DFT results

Calculations on Sc2FeAl4Si2 (I4/mmm, #139) with DFT (r2SCAN) yield a d(log moment)/d(log volume) of 2.33 and a K of 103 GPa.